According to HSE06, Cu3Mg2TaO6 in C2/m has a theoretical smallest valence-to-conduction band separation at the same k-point of 3.06 eV and a theoretical Eg^SOC of 3.04 eV.

According to HSE06, trigonal Pt2ThO6 in #162 has a theoretical smallest valence-to-conduction band separation at the same k-point of 3.53 eV.

According to HSE06, tetragonal Sr12Ga8Al6O32Te in #82 has a theoretical smallest valence-to-conduction band separation at the same k-point of 2.35 eV and a theoretical Eg^SOC of 2.16 eV.

At the HSE06 level, La4C3 in I-43d shows a theoretical smallest valence-to-conduction band separation at the same k-point of 0.75 eV and a theoretical Eg^SOC of 0.58 eV.

At the HSE06 level, monoclinic GeTa2O6 in #9 shows a theoretical smallest valence-to-conduction band separation at the same k-point of 3.42 eV.

According to HSE06, PbVO3(OH) in Pc has a theoretical smallest valence-to-conduction band separation at the same k-point of 3.70 eV.

According to HSE06, trigonal BaZn3Se4 in #152 has a theoretical smallest valence-to-conduction band separation at the same k-point of 2.35 eV and a theoretical Eg^SOC of 2.23 eV.

At the HSE06 level, tetragonal TlAgZnSiS4 in #82 shows a theoretical smallest valence-to-conduction band separation at the same k-point of 3.40 eV.

According to r²SCAN+U+rVV10, triclinic Mn3H13P7O17 in #1 has a theoretical smallest valence-to-conduction band separation at the same k-point of 4.27 eV.

According to HSE06+D3, rhombohedral Be2TeSe in #160 has a theoretical smallest valence-to-conduction band separation at the same k-point of 3.41 eV, a theoretical Eg^SOC of 2.04 eV, a mass per unit volume of 4.96 g cm⁻³ and a signed distance to the hull of all other phases (positive above) of 48 meV atom⁻¹.

According to r²SCAN+rVV10, triclinic Tl(IO3)(SeO4) in #2 has a theoretical smallest valence-to-conduction band separation at the same k-point of 2.88 eV.

At the HSE06 level, VF5 in I4 shows a theoretical smallest valence-to-conduction band separation at the same k-point of 5.29 eV.